YGaF₆ (space group R-3, no. 148) by r²SCAN → ρ 3.78 g/cc, energy relative to competing phases 39 meV per atom, E_coh 5.18 eV per atom
shcherbinaite (vanadium pentoxide) by r2SCAN+rVV10 → ρ 3.50 g/cc, energy relative to competing phases 13 meV per atom, E_coh 5.94 eV per atom [measured: density 3.357 g/cm³ (rhombic, 291 K), cohesive energy 3802 kJ/mol, or 5.629 eV per atom (orthorhombic, atomization energy at 0 K)]
AcSc₁₅Te₁₆ (space group P-3m1, no. 164) by r2SCAN+rVV10 → ρ 5.81 g/cc, energy relative to competing phases 39 meV per atom, E_coh 4.67 eV per atom, electronic density of states at the Fermi level N(EF) 0.67 per eV per atom
PbZn₄SnO₄ (space group P1, no. 1) by r2SCAN+rVV10 → ρ 6.97 g/cc, energy relative to competing phases 117 meV per atom, E_coh 3.68 eV per atom, electronic density of states at the Fermi level N(EF) 0.11 per eV per atom
Ag₂₃GaBAs₇S₃₂ (space group Cm, no. 8) by r2SCANh → ρ 4.84 g/cc
Ni₉Al₆Si₁₀ (space group R3m, no. 160) by r²SCAN → ρ 4.93 g/cc, energy relative to competing phases 16 meV per atom, E_coh 4.91 eV per atom, electronic density of states at the Fermi level N(EF) 0.20 per eV per atom
Pb₃TiO₆ (space group Cc, no. 9) by r2SCAN+rVV10 → ρ 8.12 g/cc, E_coh 4.93 eV per atom
AgIrTe₄ (space group P2/m, no. 10) by r2SCAN+rVV10 → ρ 8.49 g/cc, energy relative to competing phases 29 meV per atom, E_coh 3.64 eV per atom, electronic density of states at the Fermi level N(EF) 0.27 per eV per atom
Ba₂NdBiO₆ (space group P2₁/c, no. 14) by r²SCAN → ρ 7.19 g/cc, energy relative to competing phases -70 meV per atom
Ga₄V₇O₁₆ (space group R-3m, no. 166) by r²SCAN → ρ 4.55 g/cc, energy relative to competing phases 51 meV per atom, E_coh 5.70 eV per atom, electronic density of states at the Fermi level N(EF) 0.33 per eV per atom
CsCdHfPSe₂ (space group Cmcm, no. 63) by r2SCAN+rVV10 → ρ 6.13 g/cc, energy relative to competing phases 156 meV per atom, E_coh 4.04 eV per atom
Mn₂CoAs₃ (space group P-3m1, no. 164) by r²SCAN → ρ 6.75 g/cc, energy relative to competing phases 5 meV per atom, E_coh 3.67 eV per atom, electronic density of states at the Fermi level N(EF) 0.33 per eV per atom
magnesium pyroarsenate (space group P2₁/c, no. 14) by r²SCAN → ρ 3.99 g/cc, energy relative to competing phases 7 meV per atom, E_coh 4.68 eV per atom [measured: Mg2As2O7 (thortveitite type, C2/m): density 3.982 g/cm³ (directly measured density)]
La₃Ga₅NbO₁₄ (space group C2, no. 5) by r²SCAN → ρ 5.90 g/cc, energy relative to competing phases 47 meV per atom, E_coh 5.88 eV per atom
SbAs₃O₆ (space group P2₁2₁2₁, no. 19) by PBEsol → ρ 4.63 g/cc, energy relative to competing phases 32 meV per atom
silicon carbide (space group Pm-3n, no. 223) by r2SCAN+rVV10 → ρ 2.66 g/cc, energy relative to competing phases 280 meV per atom, E_coh 6.31 eV per atom [measured: SiC (phase not stated): density 3.22 g/cm³ (whisker), cohesive energy 6.34 eV per atom]
Ta₂ReCo (space group Fm-3m, no. 225) by r²SCAN → ρ 16.25 g/cc, energy relative to competing phases 41 meV per atom, E_coh 7.36 eV per atom, electronic density of states at the Fermi level N(EF) 0.33 per eV per atom
Ba₂CeO₄ (space group Pbam, no. 55) by r²SCAN → ρ 6.12 g/cc, energy relative to competing phases -11 meV per atom, E_coh 6.02 eV per atom
Hf₂Be₂PbTe₂ (space group Cmmm, no. 65) by r2SCAN+rVV10 → ρ 9.74 g/cc, E_coh 4.65 eV per atom, electronic density of states at the Fermi level N(EF) 0.455 per eV per atom
Mg₁₅BAsS₁₅ (space group R3m, no. 160) by r2SCANh → ρ 2.20 g/cc, energy relative to competing phases 117 meV per atom
Yb2V2O7 (space group Fd-3m) by r²SCAN → ρ 7.58 g/cc, E_coh 6.09 eV per atom, electronic density of states at the Fermi level N(EF) 0.795 per eV per atom
MoAlSi (space group Fdd2, no. 43) by BEEF-vdW → ρ 5.81 g/cc, energy relative to competing phases 22 meV per atom, electronic density of states at the Fermi level N(EF) 0.60 per eV per atom
Ti₂Fe₂Ru₂AlSiH (space group Pmmm, no. 47) by r²SCAN → ρ 7.35 g/cc, energy relative to competing phases 186 meV per atom, E_coh 5.12 eV per atom, electronic density of states at the Fermi level N(EF) 0.04 per eV per atom
Bi₂O₂(SO₃) (space group P1, no. 1) by r²SCAN → ρ 7.58 g/cc, energy relative to competing phases 102 meV per atom, E_coh 4.02 eV per atom